Calculated properties

RuCp2 adsorbed on Ru(10-11) | optB88-vdW//rev-vdW-DF2 (remark: the same calculation in rev-vdW-DF2 missed its lab check on binding energies) | free energy of adsorption with harmonic vibrational contributions at 200 °C and 10 Pa: -0.07 eV | free energy of adsorption with harmonic vibrational contributions at 300 °C and 10 Pa: 0.18 eV | free energy of adsorption with harmonic vibrational contributions at 400 °C and 10 Pa: 0.43 eV
CH3CCH adsorbed on Al-terminated Al3Ti(110) | r2SCAN+rVV10//rev-vdW-DF2 (remark: the same calculation in rev-vdW-DF2 missed its lab check on binding energies) | free energy of adsorption with harmonic vibrational contributions at 200 °C and 10 Pa: -0.86 eV | free energy of adsorption with harmonic vibrational contributions at 300 °C and 10 Pa: -0.59 eV | free energy of adsorption with harmonic vibrational contributions at 400 °C and 10 Pa: -0.32 eV
MoOBr3 adsorbate on Mo(111) | optB88-vdW//rev-vdW-DF2 (remark: the same calculation in rev-vdW-DF2 missed its lab check on binding energies; some starts fell apart, so it may be short-lived) | free energy of adsorption with harmonic vibrational contributions at 200 °C and 10 Pa: -4.12 eV | free energy of adsorption with harmonic vibrational contributions at 300 °C and 10 Pa: -3.82 eV | free energy of adsorption with harmonic vibrational contributions at 400 °C and 10 Pa: -3.52 eV
SiCl4 on the Si/Ti-terminated C54 TiSi2(131) surface (a < b < c setting) | optB88-vdW//rev-vdW-DF2 (remark: the same calculation in rev-vdW-DF2 missed its lab check on binding energies) | free energy of adsorption with harmonic vibrational contributions at 200 °C and 10 Pa: 0.29 eV | free energy of adsorption with harmonic vibrational contributions at 300 °C and 10 Pa: 0.53 eV | free energy of adsorption with harmonic vibrational contributions at 400 °C and 10 Pa: 0.76 eV
AlH3(N(CH3)3) adsorbate on the Al-terminated (110) surface of Al3Ta | r2SCAN+rVV10//rev-vdW-DF2 (remark: the same calculation in rev-vdW-DF2 missed its lab check on binding energies) | free energy of adsorption with harmonic vibrational contributions at 200 °C and 10 Pa: -0.48 eV | free energy of adsorption with harmonic vibrational contributions at 300 °C and 10 Pa: -0.20 eV | free energy of adsorption with harmonic vibrational contributions at 400 °C and 10 Pa: 0.07 eV
NO/TiN(100) with mixed N/Ti termination | RPBE//rev-vdW-DF2 (remark: the same calculation in rev-vdW-DF2 missed its lab check on binding energies) | free energy of adsorption with harmonic vibrational contributions at 200 °C and 10 Pa: 0.00 eV | free energy of adsorption with harmonic vibrational contributions at 300 °C and 10 Pa: 0.25 eV | free energy of adsorption with harmonic vibrational contributions at 400 °C and 10 Pa: 0.51 eV
C2H6/IrAl(110) with mixed Al/Ir termination | r2SCAN+rVV10//rev-vdW-DF2 (remark: the same calculation in rev-vdW-DF2 missed its lab check on binding energies) | free energy of adsorption with harmonic vibrational contributions at 200 °C and 10 Pa: 0.68 eV | free energy of adsorption with harmonic vibrational contributions at 300 °C and 10 Pa: 0.87 eV | free energy of adsorption with harmonic vibrational contributions at 400 °C and 10 Pa: 1.05 eV
adsorbed cyclo[CH2CH2CH2CH2CH2CH2] on the Al-terminated RuAl(100) surface | optB88-vdW//rev-vdW-DF2 (remark: the same calculation in rev-vdW-DF2 missed its lab check on binding energies) | free energy of adsorption with harmonic vibrational contributions at 200 °C and 10 Pa: 0.55 eV | free energy of adsorption with harmonic vibrational contributions at 300 °C and 10 Pa: 0.77 eV | free energy of adsorption with harmonic vibrational contributions at 400 °C and 10 Pa: 0.98 eV